First-principles data

Within r2SCAN+rVV10, monoclinic CuAuGeSe3 in Cc is found to have a formation energy of -0.20 eV atom⁻¹.